Computed values

We ran r²SCAN on trigonal SnIn$_2$Se$_4$ [P$\bar{3}$m1, no. 164] and found that its formation energy is -0.57 eV/atom.
We ran r²SCAN on hexagonal Hg$_5$Ba$_3$ [P6$_3$/mcm, no. 193] and found that its calculated band gap is 0.00 eV.
We ran r²SCAN on tetragonal Al$_4$RhSrSi$_2$ [P4/mmm, no. 123] and found that its highest vibration at Γ, without the longitudinal shift is 423 cm⁻¹.
We ran r2SCAN+U on HgNiAsO4 [P-1] and found that its net magnetic moment is 0.00 μB/atom.
We ran r²SCAN on Pd2PtHgIn2 [Pmc21] and found that its formation energy is -0.42 eV/atom.
We ran the Boltzmann equation for a metal (r2SCAN, scaled by Ziman's formula, with PBEsol's spin-orbit correction) on rhombohedral palladium monotelluride [R3m, no. 160] (spin-orbit: if heavy) and found that its phonon-limited resistivity at 77 K by Ziman's formula in r2SCAN, with any correction for spin-orbit coupling is 6.93 μΩ cm.
We ran r2SCAN+DMFT at 600 K with no U on the anions on hexagonal Ti$_4$SiN$_3$ [P6$_3$/mmc, no. 194] and found that its weight of the conductivity under 0.5 eV by DMFT, as a share of the bands' is 97 %, its daylight transmittance of a metal's 10 nm film by DMFT is 30 %, its solar absorptance of a flat surface by DMFT is 36 %, its absorption coefficient at 5000 nm by DMFT is 39.7 per μm, its reflectance at 5000 nm by DMFT is 92 % and its paramagnet's gap in DMFT's optics is 0.0 eV.
We ran perturbation theory (r2SCAN) on SnGeTe2 [P2/m] and found that its electronic permittivity, as AMSET was given it is 16.7.